First-principles data

LDA run on FrLuO2 (P6_3/mmc) finished: average electron effective mass = 0.37 m₀
r²SCAN+rVV10 run on Li4Sr3SnPbN6 (Cm) finished: average electron effective mass = 0.26 m₀
HSE run on Na5LiO6 (R32) finished: average electron effective mass = 0.61 m₀
r²SCAN run on CsZnInBr4Cl2 (C2) finished: average electron effective mass = 0.71 m₀
r²SCAN+rVV10 run on Sn2TiS6 (C2/m) (remark: doubtful) finished: average electron effective mass = 0.98 m₀
GGA-PBEsol run on CdSnBr6 (R-3) finished: average electron effective mass = 0.28 m₀
GGA-PBEsol run on Al2ZrO5 (Cmcm) finished: average electron effective mass = 1.46 m₀
HSE06+D3(BJ) run on ZrSn3S7Se (P3m1) finished: average electron effective mass = 0.54 m₀
r²SCAN run on CuGa3P2Se2 (P-4m2) finished: average electron effective mass = 0.11 m₀
r²SCAN run on BeHg2Zn2Te5 (R3m) finished: average electron effective mass = 0.06 m₀
r²SCAN run on Al7P5Sb2 (R3m) finished: average electron effective mass = 0.34 m₀
r²SCAN run on SrSc2TiO6 (P-3m1) finished: average electron effective mass = 2.22 m₀
HSE run on Zn2Hg2Se2STe (Pm) finished: average electron effective mass = 0.08 m₀
r²SCAN run on Rb4Na2AsP (P-6m2) finished: average electron effective mass = 0.15 m₀
GGA-PBEsol run on FrRbKH3 (C2/m) (remark: doubtful) finished: average electron effective mass = 0.42 m₀
r²SCAN run on SrCaNCl (R3m) finished: average electron effective mass = 0.57 m₀